DFT results

The (110) surface of Au5Sn4 (I4/m) (14.4 Å film) was studied in WC, where its electronic DOS in a window of about ±0.2 eV centered on the Fermi energy equals 0.412 states/eV per atom. Ca₂Au₃Al₄Si₂(110) surface (Cmmm) (12.2 Å film) was studied in DFT (r2SCAN) (remark: doubtful), where its electronic DOS in a window of about ±0.2 eV centered on the Fermi energy equals 0.360 states/eV per atom.